Calculated properties

monoclinic GeSi₂O₆ in #15, V_O defect, site 8f at 0.11 0.12 0.55 by DD-RSH-CAM (remark: further charges may be stable) → charge-state transition level (+2/0) referenced to the VBM 4.33 eV, charge-state transition level (+2/0) under the CBM 5.50 eV